Simulation summary

Compound & Symmetry & Method & Result \\
\hline
C12H15N3S & P-1 & r2SCAN+rVV10 & mean Bader basin volume (C) 9.6 Å³; mean Bader basin volume (H) 6.2 Å³; mean Bader basin volume (N) 13.1 Å³; mean Bader basin volume (S) 30.1 Å³ \\
KScGeTe3 & P21/m & r2SCAN+rVV10 & mean Bader basin volume (K) 22.2 Å³; mean Bader basin volume (Sc) 11.8 Å³; mean Bader basin volume (Ge) 21.2 Å³; mean Bader basin volume (Te) 45.0 Å³ \\
KNb$_{3}$O$_{8}$ (potassium triniobate) & #63 & r²SCAN & mean Bader basin volume (K) 20.9 Å³; mean Bader basin volume (Nb) 9.7 Å³; mean Bader basin volume (O) 16.0 Å³ \\
V$_{2}$O$_{5}$ (vanadium pentoxide) & #12 & r2SCAN+rVV10 & mean Bader basin volume (V) 6.8 Å³; mean Bader basin volume (O) 14.3 Å³ \\
MoSc$_{12}$C$_{7}$ & #148 & r²SCAN & mean Bader basin volume (Sc) 13.4 Å³; mean Bader basin volume (Mo) 13.0 Å³; mean Bader basin volume (C) 17.3 Å³ \\
InZnPd & #139 & r²SCAN & mean Bader basin volume (Pd) 18.3 Å³; mean Bader basin volume (Zn) 12.5 Å³; mean Bader basin volume (In) 21.8 Å³ \\
Pt$_{9}$TiY$_{2}$ & #123 & r²SCAN & mean Bader basin volume (Y) 12.1 Å³; mean Bader basin volume (Ti) 8.8 Å³; mean Bader basin volume (Pt) 18.3 Å³ \\
UY$_{2}$Na$_{3}$Se$_{6}$ & #12 & r2SCAN+rVV10 & mean Bader basin volume (Na) 9.6 Å³; mean Bader basin volume (Y) 15.2 Å³; mean Bader basin volume (U) 22.2 Å³; mean Bader basin volume (Se) 37.9 Å³ \\
AlAg$_{3}$Ca$_{3}$ & #12 & r²SCAN & mean Bader basin volume (Ca) 16.2 Å³; mean Bader basin volume (Ag) 36.7 Å³; mean Bader basin volume (Al) 18.6 Å³ \\
PaSe$_{2}$BrCl & #2 & r2SCAN+rVV10 & mean Bader basin volume (Pa) 19.7 Å³; mean Bader basin volume (Se) 31.5 Å³; mean Bader basin volume (Br) 35.8 Å³; mean Bader basin volume (Cl) 29.9 Å³ \\
IrMg$_{3}$Ca & #11 & r²SCAN & mean Bader basin volume (Ca) 14.9 Å³; mean Bader basin volume (Mg) 16.5 Å³; mean Bader basin volume (Ir) 49.0 Å³ \\
NbTi$_{2}$ & #11 & r²SCAN & mean Bader basin volume (Ti) 14.8 Å³; mean Bader basin volume (Nb) 23.0 Å³ \\
beta-calcium pentafluoroaluminate & - & r²SCAN & mean Bader basin volume (Ca) 11.6 Å³; mean Bader basin volume (Al) 3.0 Å³; mean Bader basin volume (F) 15.1 Å³ \\
TaHf$_{2}$N$_{4}$ & #227 & r²SCAN & mean Bader basin volume (Hf) 10.6 Å³; mean Bader basin volume (Ta) 12.4 Å³; mean Bader basin volume (N) 13.9 Å³ \\
RhPdTe & #11 & r²SCAN & mean Bader basin volume (Pd) 17.6 Å³; mean Bader basin volume (Rh) 15.5 Å³; mean Bader basin volume (Te) 20.3 Å³ \\
ZnAu$_{2}$IrSc$_{4}$ & #166 & r²SCAN & mean Bader basin volume (Sc) 10.9 Å³; mean Bader basin volume (Ir) 28.6 Å³; mean Bader basin volume (Au) 27.7 Å³; mean Bader basin volume (Zn) 20.5 Å³ \\